Calculated properties

Task: estimate the SevenNet-l3i5 (machine-learned potential) result for a (0 0 1)-oriented surface of rutile vanadium dioxide (#136) (film thickness 7.0 Å).
Answer: surface energy per unit area 1.30 J/m²

Task: estimate the DFT-PBEsol result for the (11-20) surface of Mn2NiAuSb2 (R3m) (8.6 Å film).
Answer: surface energy per unit area 1.07 J/m²

Q: What does DFT-PBEsol give for a (112̄0)-oriented surface of ordered In₀.₆Al₀.₄As (#160) (film thickness 8.4 Å)?
A: The surface energy per unit area is 0.58 J/m².

In experiments on TiO2 (rutile, P42/mnm), the mean surface energy is 2.2 J/m² (surface enthalpy).
Q: What does DFT-PBEsol give for a (0 0 1)-oriented surface of titania(B) (film thickness 18.8 Å)?
A: The surface energy per unit area is 0.56 J/m².

Task: estimate the PET-OMat-S (machine-learned potential) result for the (100) surface of SrBr2 (Pnma) (5.8 Å film).
Answer: surface energy per unit area 0.08 J/m²

Task: estimate the DFT (LDA) result for a (112̄0)-oriented surface of ordered Sn₀.₈Ge₀.₂Se₀.₂Te₀.₈ (#160) (film thickness 8.8 Å) (remark: doubtful: it includes the strain energy of another functional's geometry).
Answer: surface energy per unit area 0.37 J/m²

Task: estimate the DFT-PBE result for the (001) surface of B20 MnSi (P213) (6.8 Å film).
Answer: surface energy per unit area 2.06 J/m²

Q: What does RPBE give for the (110) surface of ZrSSe (Imma) (8.0 Å film) (remark: doubtful: it includes the strain energy of another functional's geometry)?
A: The surface energy per unit area is 0.35 J/m².

Q: What does DFT-PBE give for a (0 1 0)-oriented surface of W₂Mo (#69) (film thickness 6.7 Å) (remark: doubtful: it includes the strain energy of another functional's geometry)?
A: The surface energy per unit area is 3.19 J/m².

Task: estimate the DFT-PBE result for the (110) surface of B2 CoTi (Pm-3m) (10.5 Å film).
Answer: surface energy per unit area 1.80 J/m²

Task: estimate the DFT-PBE result for a (1 0 0)-oriented surface of NbSiAs (#129) (film thickness 7.0 Å).
Answer: surface energy per unit area 1.84 J/m²

Task: estimate the DFT-r2SCAN result for a (0 1 0)-oriented surface of ordered Hf₀.₅Ti₀.₅Si₂ (#38) (film thickness 7.2 Å) (remark: doubtful: it includes the strain energy of another functional's geometry).
Answer: surface energy per unit area 2.02 J/m²

Q: What does SevenNet-l3i5 (machine-learned potential) give for a (0 1 0)-oriented surface of PtPd₃Ni₂Si₃ (#38) (film thickness 10.6 Å)?
A: The surface energy per unit area is 1.55 J/m².

Q: What does DFT-PBE give for a (0 0 1)-oriented surface of FeAs₄ (#15) (film thickness 14.8 Å) (remark: doubtful: it includes the strain energy of another functional's geometry)?
A: The surface energy per unit area is 0.53 J/m².

Task: estimate the SevenNet-0 (machine-learned potential) result for the (110) surface of TiNbSi4 (F222) (8.3 Å film).
Answer: surface energy per unit area 1.92 J/m²

Q: What does DFT-PBEsol give for the (110) surface of chalcopyrite AgGaS2 (I-42d) (14.0 Å film)?
A: The surface energy per unit area is 0.43 J/m².

Task: estimate the PBE+D3 result for the (11-20) surface of PbSiC2 (R3m) (5.1 Å film) (remark: doubtful: it includes the strain energy of another functional's geometry).
Answer: surface energy per unit area 1.20 J/m²

Task: estimate the DFT-PBEsol result for the (11-20) surface of InGaNSb (R3m) (9.7 Å film).
Answer: surface energy per unit area 0.33 J/m²

Task: estimate the DFT-PBE result for the (110) surface of Ti2MnCo (P4/mmm) (6.2 Å film) (remark: doubtful: it includes the strain energy of another functional's geometry).
Answer: surface energy per unit area 2.58 J/m²

Q: What does PET-OMAD-S (machine-learned potential) give for the (11-20) surface of Hg3SeTe2 (P3m1) (6.8 Å film)?
A: The surface energy per unit area is 0.17 J/m².

Q: What does DFT-PBE give for a (112̄0)-oriented surface of HfMoCN (#156) (film thickness 6.0 Å)?
A: The surface energy per unit area is 2.51 J/m².

Task: estimate the rigid-ion Morse (force field) result for a (1 1 0)-oriented surface of ordered Zr₀.₅Ti₀.₅O₂ (#26) (film thickness 10.7 Å).
Answer: surface energy per unit area 0.83 J/m²

Q: What does DFT-r2SCAN give for the (110) surface of Y2PtZn (P4/mmm) (12.6 Å film)?
A: The surface energy per unit area is 1.15 J/m².

Q: What does vdW-DF-C09 give for the (010) surface of In2GaAs3 (Cc) (19.0 Å film) (remark: doubtful: it includes the strain energy of another functional's geometry)?
A: The surface energy per unit area is 0.71 J/m².